DFT results

Calculations on GeSnO4 (space group Pmmm) with PET-MAD-S 1.6 (machine-learned potential) yield an isotropic average of the lattice thermal conductivity tensor at 300 K of 15.81 W/mK and a mean phonon thermal conductivity κph at 300 K, excluding phonon-isotope scattering of 16.34 W/mK. Calculations on AuGaSr2N (space group P4/mmm) with DFT-HSE06 yield a calculated band gap of 0.00 eV. Calculations on LiRb5SOTe (space group P4mm) with SevenNet-l3i5 (machine-learned potential) yield a Voigt–Reuss–Hill shear modulus of 4.40 GPa, a Young's modulus (Voigt–Reuss–Hill average) of 12.05 GPa, a C11 of 25.59 GPa, a C12 of 7.37 GPa, a C13 of 11.84 GPa and a C33 of 24.34 GPa. With SCAN, we obtain for SnSi3CGe3 (space group Pmm2) a direction-averaged hole mass mh (harmonic mean) of 0.131 m0. With DFT-HSE06, we obtain for PdRb2H4 (space group P4_2/mnm) a calculated band gap of 4.33 eV. Calculations on hafnium disulphide (HfS2) (space group R-3m) with rev-vdW-DF2 yield an atomic volume of 22.7 A^3/atom. With DFT-r2SCAN, we obtain for Cd5MgTe6 (space group R3) (remark: without LO-TO splitting) an ω_max(Γ) of 241 cm^-1. With DD-r2SCANH, we obtain for GaTlSSe (space group C2/m) (uniaxial ε_[100] = +3%, ε⊥ = 0) a calculated Eg^dir of 1.404 eV. With SevenNet-l3i5 (machine-learned potential), we obtain for Pb3PtSeTe3 (space group R3m) (remark: doubtful: it relaxed to a cell whose proportions differ from the given one's by over 8%; without LO-TO splitting) an ω_max(Γ) of 140 cm^-1. Calculations on Al2ZnSeTe3 (space group P1) (under uniaxial strain of -2.25% in the [001] direction) with DFT-HSE06 yield a calculated Eg^dir of 2.495 eV. With MGGAC, we obtain for Mg2BaP2O8 (space group R-3) a me* of 0.45 m0. With HISS, we obtain for Ni2C (space group P-62m) a calculated band gap of 0.00 eV.